Task: estimate the r²SCAN + spin-orbit coupling result for hole carriers in Tl3ScF6 (Fm-3m, #225).
Answer: Seebeck coefficient (1e+18 cm⁻³ doping, 300 K) 658 μV K⁻¹, Seebeck coefficient (1e+19 cm⁻³ doping, 300 K) 460 μV K⁻¹, Seebeck coefficient (1e+20 cm⁻³ doping, 300 K) 267 μV K⁻¹ and Seebeck coefficient (1e+21 cm⁻³ doping, 300 K) 105 μV K⁻¹

Q: What does r²SCAN + spin-orbit coupling give for hole carriers in AuCdSb (F-43m, #216) (remark: The undoped crystal's own electrons and holes change the coefficient by 10 μV/K or more up to 10²¹ per cm³ at 300 K, up to 10²¹ at 600 K and up to 10²¹ at 900 K, and the second set's often at heavier doping and lower temperature too. Those values hang on the overlap, and on giving electrons and holes the same relaxation time. r2SCAN can close a real gap. HSE06 gives these bands no gap)?
A: The Seebeck coefficient (1e+18 cm⁻³ doping, 300 K) is 2 μV K⁻¹, the Seebeck coefficient (1e+19 cm⁻³ doping, 300 K) is 2 μV K⁻¹, the Seebeck coefficient (1e+20 cm⁻³ doping, 300 K) is 2 μV K⁻¹ and the Seebeck coefficient (1e+21 cm⁻³ doping, 300 K) is 3 μV K⁻¹.

Task: estimate the HSE06 + spin-orbit coupling result for hole carriers in Ba2YNbO6 (I4/m, #87).
Answer: Seebeck coefficient (1e+18 cm⁻³ doping, 300 K) 766 μV K⁻¹, Seebeck coefficient (1e+19 cm⁻³ doping, 300 K) 568 μV K⁻¹, Seebeck coefficient (1e+20 cm⁻³ doping, 300 K) 370 μV K⁻¹ and Seebeck coefficient (1e+21 cm⁻³ doping, 300 K) 174 μV K⁻¹

Task: estimate the HSE06 + spin-orbit coupling result for hole carriers in Y2HfO5 (Cmcm, #63).
Answer: Seebeck coefficient (1e+18 cm⁻³ doping, 300 K) 646 μV K⁻¹, Seebeck coefficient (1e+19 cm⁻³ doping, 300 K) 449 μV K⁻¹, Seebeck coefficient (1e+20 cm⁻³ doping, 300 K) 257 μV K⁻¹ and Seebeck coefficient (1e+21 cm⁻³ doping, 300 K) 102 μV K⁻¹

Task: estimate the HSE06 + spin-orbit coupling result for hole carriers in Tl2SnO3 (Pnma, #62).
Answer: Seebeck coefficient (1e+18 cm⁻³ doping, 300 K) 579 μV K⁻¹, Seebeck coefficient (1e+19 cm⁻³ doping, 300 K) 380 μV K⁻¹, Seebeck coefficient (1e+20 cm⁻³ doping, 300 K) 182 μV K⁻¹ and Seebeck coefficient (1e+21 cm⁻³ doping, 300 K) 18 μV K⁻¹

Task: estimate the r²SCAN + spin-orbit coupling result for hole carriers in CaNbO2N (Pmc2_1, #26).
Answer: Seebeck coefficient (1e+18 cm⁻³ doping, 300 K) 620 μV K⁻¹, Seebeck coefficient (1e+19 cm⁻³ doping, 300 K) 422 μV K⁻¹, Seebeck coefficient (1e+20 cm⁻³ doping, 300 K) 231 μV K⁻¹ and Seebeck coefficient (1e+21 cm⁻³ doping, 300 K) 73 μV K⁻¹

Q: What does HSE06 + spin-orbit coupling give for holes in Ag2CdSiSeS3 (Cm)?
A: The Seebeck coefficient (1e+18 cm⁻³ doping, 300 K) is 590 μV K⁻¹, the Seebeck coefficient (1e+19 cm⁻³ doping, 300 K) is 392 μV K⁻¹, the Seebeck coefficient (1e+20 cm⁻³ doping, 300 K) is 198 μV K⁻¹ and the Seebeck coefficient (1e+21 cm⁻³ doping, 300 K) is 55 μV K⁻¹.

Q: What does r²SCAN + spin-orbit coupling give for electrons as charge carriers in half-Heusler ZrRhSb (remark: The undoped crystal's own electrons and holes change the coefficient by 10 μV/K or more up to 10¹⁸ per cm³ at 900 K, and the second set's often at heavier doping and lower temperature too. Those values hang on the gap, and on giving electrons and holes the same relaxation time. HSE06 gives these bands a gap of 1.49 eV)?
A: The Seebeck coefficient (1e+18 cm⁻³ doping, 300 K) is -656 μV K⁻¹, the Seebeck coefficient (1e+19 cm⁻³ doping, 300 K) is -458 μV K⁻¹, the Seebeck coefficient (1e+20 cm⁻³ doping, 300 K) is -263 μV K⁻¹ and the Seebeck coefficient (1e+21 cm⁻³ doping, 300 K) is -98 μV K⁻¹.

Task: estimate the HSE06 + spin-orbit coupling result for electrons as charge carriers in Mg2Cd3TeS4 (I-4m2, #119).
Answer: Seebeck coefficient (1e+18 cm⁻³ doping, 300 K) -286 μV K⁻¹, Seebeck coefficient (1e+19 cm⁻³ doping, 300 K) -116 μV K⁻¹ and Seebeck coefficient (1e+20 cm⁻³ doping, 300 K) -31 μV K⁻¹

Q: What does r²SCAN + spin-orbit coupling give for hole carriers in spinel MgRh2O4 (remark: The undoped crystal's own electrons and holes change the coefficient by 10 μV/K or more up to 10¹⁸ per cm³ at 900 K, and the second set's often at heavier doping and lower temperature too. Those values hang on the gap, and on giving electrons and holes the same relaxation time. r2SCAN usually makes a gap too narrow. HSE06 gives these bands a gap of 3.12 eV; The holes are so heavy that they may hop rather than move in bands, which the calculation assumes)?
A: The Seebeck coefficient (1e+18 cm⁻³ doping, 300 K) is 793 μV K⁻¹, the Seebeck coefficient (1e+19 cm⁻³ doping, 300 K) is 595 μV K⁻¹, the Seebeck coefficient (1e+20 cm⁻³ doping, 300 K) is 397 μV K⁻¹ and the Seebeck coefficient (1e+21 cm⁻³ doping, 300 K) is 205 μV K⁻¹.

Task: estimate the r²SCAN + spin-orbit coupling result for electrons as charge carriers in Bi(SeO3)Cl (P2_12_12_1, #19).
Answer: Seebeck coefficient (1e+18 cm⁻³ doping, 300 K) -634 μV K⁻¹, Seebeck coefficient (1e+19 cm⁻³ doping, 300 K) -437 μV K⁻¹, Seebeck coefficient (1e+20 cm⁻³ doping, 300 K) -252 μV K⁻¹ and Seebeck coefficient (1e+21 cm⁻³ doping, 300 K) -104 μV K⁻¹

Q: What does HSE give for electrons as charge carriers in SmCuP2 (I4/mmm, #139)?
A: The Seebeck coefficient (1e+18 cm⁻³ doping, 300 K) is 0 μV K⁻¹, the Seebeck coefficient (1e+19 cm⁻³ doping, 300 K) is 0 μV K⁻¹, the Seebeck coefficient (1e+20 cm⁻³ doping, 300 K) is 1 μV K⁻¹ and the Seebeck coefficient (1e+21 cm⁻³ doping, 300 K) is 3 μV K⁻¹.

Q: What does r²SCAN + spin-orbit coupling give for electrons as charge carriers in CaB2O4 (Pbcn, #60)?
A: The Seebeck coefficient (1e+18 cm⁻³ doping, 300 K) is -414 μV K⁻¹, the Seebeck coefficient (1e+19 cm⁻³ doping, 300 K) is -223 μV K⁻¹ and the Seebeck coefficient (1e+20 cm⁻³ doping, 300 K) is -74 μV K⁻¹.

Task: estimate the HSE result for hole carriers in NaHoSe2 (R-3m, #166).
Answer: Seebeck coefficient (1e+18 cm⁻³ doping, 300 K) 531 μV K⁻¹, Seebeck coefficient (1e+19 cm⁻³ doping, 300 K) 335 μV K⁻¹, Seebeck coefficient (1e+20 cm⁻³ doping, 300 K) 159 μV K⁻¹ and Seebeck coefficient (1e+21 cm⁻³ doping, 300 K) 69 μV K⁻¹

Task: estimate the r²SCAN + spin-orbit coupling result for hole carriers in DyAlO3 perovskite.
Answer: Seebeck coefficient (1e+18 cm⁻³ doping, 300 K) 644 μV K⁻¹, Seebeck coefficient (1e+19 cm⁻³ doping, 300 K) 448 μV K⁻¹, Seebeck coefficient (1e+20 cm⁻³ doping, 300 K) 267 μV K⁻¹ and Seebeck coefficient (1e+21 cm⁻³ doping, 300 K) 137 μV K⁻¹

Q: What does HSE06 + spin-orbit coupling give for electrons as charge carriers in cubic HfV2O7 (Pa-3, #205)?
A: The Seebeck coefficient (1e+18 cm⁻³ doping, 300 K) is -579 μV K⁻¹, the Seebeck coefficient (1e+19 cm⁻³ doping, 300 K) is -382 μV K⁻¹, the Seebeck coefficient (1e+20 cm⁻³ doping, 300 K) is -194 μV K⁻¹ and the Seebeck coefficient (1e+21 cm⁻³ doping, 300 K) is -61 μV K⁻¹.

Q: What does r²SCAN + spin-orbit coupling give for hole carriers in Li2W2O7 (P-1, #2) (remark: The holes are so heavy that they may hop rather than move in bands, which the calculation assumes)?
A: The Seebeck coefficient (1e+18 cm⁻³ doping, 300 K) is 752 μV K⁻¹, the Seebeck coefficient (1e+19 cm⁻³ doping, 300 K) is 553 μV K⁻¹, the Seebeck coefficient (1e+20 cm⁻³ doping, 300 K) is 355 μV K⁻¹ and the Seebeck coefficient (1e+21 cm⁻³ doping, 300 K) is 157 μV K⁻¹.

Q: What does HSE06 + spin-orbit coupling give for electrons as charge carriers in ZnTiTeO6 (P-31c, #163)?
A: The Seebeck coefficient (1e+18 cm⁻³ doping, 300 K) is -553 μV K⁻¹, the Seebeck coefficient (1e+19 cm⁻³ doping, 300 K) is -358 μV K⁻¹, the Seebeck coefficient (1e+20 cm⁻³ doping, 300 K) is -181 μV K⁻¹ and the Seebeck coefficient (1e+21 cm⁻³ doping, 300 K) is -43 μV K⁻¹.

Q: What does HSE06 + spin-orbit coupling give for electrons as charge carriers in Zn2TiF8 (C2/m, #12) (remark: The electrons are so heavy that they may hop rather than move in bands, which the calculation assumes)?
A: The Seebeck coefficient (1e+18 cm⁻³ doping, 300 K) is -707 μV K⁻¹, the Seebeck coefficient (1e+19 cm⁻³ doping, 300 K) is -509 μV K⁻¹, the Seebeck coefficient (1e+20 cm⁻³ doping, 300 K) is -313 μV K⁻¹ and the Seebeck coefficient (1e+21 cm⁻³ doping, 300 K) is -138 μV K⁻¹.

Q: What does r²SCAN + spin-orbit coupling give for hole carriers in Cs2Li14Pb3O14 (Immm, #71)?
A: The Seebeck coefficient (1e+18 cm⁻³ doping, 300 K) is 708 μV K⁻¹, the Seebeck coefficient (1e+19 cm⁻³ doping, 300 K) is 510 μV K⁻¹, the Seebeck coefficient (1e+20 cm⁻³ doping, 300 K) is 313 μV K⁻¹ and the Seebeck coefficient (1e+21 cm⁻³ doping, 300 K) is 132 μV K⁻¹.

Task: estimate the HSE06 + spin-orbit coupling result for hole carriers in sodalite-type Sr4Al6O12Se (remark: The holes are so heavy that they may hop rather than move in bands, which the calculation assumes).
Answer: Seebeck coefficient (1e+18 cm⁻³ doping, 300 K) 784 μV K⁻¹, Seebeck coefficient (1e+19 cm⁻³ doping, 300 K) 585 μV K⁻¹, Seebeck coefficient (1e+20 cm⁻³ doping, 300 K) 386 μV K⁻¹ and Seebeck coefficient (1e+21 cm⁻³ doping, 300 K) 180 μV K⁻¹

Q: What does HSE06 + spin-orbit coupling give for electrons in Li3AlN2 (Ia-3)?
A: The Seebeck coefficient (1e+18 cm⁻³ doping, 300 K) is -464 μV K⁻¹, the Seebeck coefficient (1e+19 cm⁻³ doping, 300 K) is -270 μV K⁻¹, the Seebeck coefficient (1e+20 cm⁻³ doping, 300 K) is -106 μV K⁻¹ and the Seebeck coefficient (1e+21 cm⁻³ doping, 300 K) is -26 μV K⁻¹.

Task: estimate the r²SCAN + spin-orbit coupling result for hole carriers in Y3BiO3 (C2/m, #12) (remark: The undoped crystal's own electrons and holes change the coefficient by 10 μV/K or more up to 10¹⁹ per cm³ at 600 K and up to 10¹⁹ at 900 K, and the second set's often at heavier doping and lower temperature too. Those values hang on the gap, and on giving electrons and holes the same relaxation time. r2SCAN usually makes a gap too narrow. HSE06 gives these bands a gap of 0.70 eV).
Answer: Seebeck coefficient (1e+18 cm⁻³ doping, 300 K) 529 μV K⁻¹, Seebeck coefficient (1e+19 cm⁻³ doping, 300 K) 331 μV K⁻¹, Seebeck coefficient (1e+20 cm⁻³ doping, 300 K) 143 μV K⁻¹ and Seebeck coefficient (1e+21 cm⁻³ doping, 300 K) 32 μV K⁻¹

Task: estimate the r²SCAN + spin-orbit coupling result for electrons as charge carriers in ZrNiGe (Pnma, #62) (remark: The undoped crystal's own electrons and holes change the coefficient by 10 μV/K or more up to 10²¹ per cm³ at 300 K, up to 10²¹ at 600 K and up to 10²¹ at 900 K, and the second set's often at heavier doping and lower temperature too. Those values hang on the overlap, and on giving electrons and holes the same relaxation time. HSE06 gives these bands no gap).
Answer: Seebeck coefficient (1e+18 cm⁻³ doping, 300 K) -42 μV K⁻¹, Seebeck coefficient (1e+19 cm⁻³ doping, 300 K) -42 μV K⁻¹, Seebeck coefficient (1e+20 cm⁻³ doping, 300 K) -47 μV K⁻¹ and Seebeck coefficient (1e+21 cm⁻³ doping, 300 K) -57 μV K⁻¹

Task: estimate the HSE06 + spin-orbit coupling result for electrons in CdIn2S4 (Fd-3m).
Answer: Seebeck coefficient (1e+18 cm⁻³ doping, 300 K) -250 μV K⁻¹, Seebeck coefficient (1e+19 cm⁻³ doping, 300 K) -91 μV K⁻¹ and Seebeck coefficient (1e+20 cm⁻³ doping, 300 K) -24 μV K⁻¹

Q: What does r²SCAN + spin-orbit coupling give for hole carriers in GeSi3O8 (P3_221, #154) (remark: The holes are so heavy that they may hop rather than move in bands, which the calculation assumes)?
A: The Seebeck coefficient (1e+18 cm⁻³ doping, 300 K) is 789 μV K⁻¹, the Seebeck coefficient (1e+19 cm⁻³ doping, 300 K) is 591 μV K⁻¹, the Seebeck coefficient (1e+20 cm⁻³ doping, 300 K) is 394 μV K⁻¹ and the Seebeck coefficient (1e+21 cm⁻³ doping, 300 K) is 205 μV K⁻¹.

Q: What does HSE06 + spin-orbit coupling give for electrons as charge carriers in Na2PtS2 (Cmc2_1, #36)?
A: The Seebeck coefficient (1e+18 cm⁻³ doping, 300 K) is -575 μV K⁻¹, the Seebeck coefficient (1e+19 cm⁻³ doping, 300 K) is -378 μV K⁻¹, the Seebeck coefficient (1e+20 cm⁻³ doping, 300 K) is -190 μV K⁻¹ and the Seebeck coefficient (1e+21 cm⁻³ doping, 300 K) is -58 μV K⁻¹.

Q: What does r²SCAN + spin-orbit coupling give for hole carriers in double perovskite NaBa2IO6?
A: The Seebeck coefficient (1e+18 cm⁻³ doping, 300 K) is 769 μV K⁻¹, the Seebeck coefficient (1e+19 cm⁻³ doping, 300 K) is 570 μV K⁻¹, the Seebeck coefficient (1e+20 cm⁻³ doping, 300 K) is 373 μV K⁻¹ and the Seebeck coefficient (1e+21 cm⁻³ doping, 300 K) is 182 μV K⁻¹.

Q: What does HSE06 + spin-orbit coupling give for electrons as charge carriers in TlH2PO3 (Pna2_1, #33)?
A: The Seebeck coefficient (1e+18 cm⁻³ doping, 300 K) is -471 μV K⁻¹, the Seebeck coefficient (1e+19 cm⁻³ doping, 300 K) is -277 μV K⁻¹, the Seebeck coefficient (1e+20 cm⁻³ doping, 300 K) is -109 μV K⁻¹ and the Seebeck coefficient (1e+21 cm⁻³ doping, 300 K) is -26 μV K⁻¹.

Q: What does r²SCAN + spin-orbit coupling give for electrons as charge carriers in TaAs (I4_1md, #109) (remark: The undoped crystal's own electrons and holes change the coefficient by 10 μV/K or more up to 10²⁰ per cm³ at 300 K, up to 10²⁰ at 600 K and up to 10²¹ at 900 K, and the second set's often at heavier doping and lower temperature too. Those values, of which some even have their sign reversed, hang on the overlap, and on giving electrons and holes the same relaxation time. r2SCAN can close a real gap. HSE06 gives these bands no gap)?
A: The Seebeck coefficient (1e+18 cm⁻³ doping, 300 K) is 3 μV K⁻¹, the Seebeck coefficient (1e+19 cm⁻³ doping, 300 K) is -11 μV K⁻¹, the Seebeck coefficient (1e+20 cm⁻³ doping, 300 K) is -108 μV K⁻¹ and the Seebeck coefficient (1e+21 cm⁻³ doping, 300 K) is -66 μV K⁻¹.

Q: What does HSE give for hole carriers in SmBi2O4Cl (P4/mmm, #123)?
A: The Seebeck coefficient (1e+18 cm⁻³ doping, 300 K) is 569 μV K⁻¹, the Seebeck coefficient (1e+19 cm⁻³ doping, 300 K) is 372 μV K⁻¹, the Seebeck coefficient (1e+20 cm⁻³ doping, 300 K) is 186 μV K⁻¹ and the Seebeck coefficient (1e+21 cm⁻³ doping, 300 K) is 63 μV K⁻¹.

Task: estimate the HSE06 + spin-orbit coupling result for electrons as charge carriers in InSbSe (Pm, #6).
Answer: Seebeck coefficient (1e+18 cm⁻³ doping, 300 K) -370 μV K⁻¹, Seebeck coefficient (1e+19 cm⁻³ doping, 300 K) -180 μV K⁻¹, Seebeck coefficient (1e+20 cm⁻³ doping, 300 K) -59 μV K⁻¹ and Seebeck coefficient (1e+21 cm⁻³ doping, 300 K) -39 μV K⁻¹